Calculated properties

Crystal, Space group, Functional, Shear elastic modulus [GPa], Young's modulus [GPa], Poisson's coefficient ν, Calculated density [g/cc], B [GPa], Universal elastic anisotropy (AU)
Hf3Lu4O12, P-1, r2SCAN, 86.7, 224, 0.29, 9.88, 180, 0.32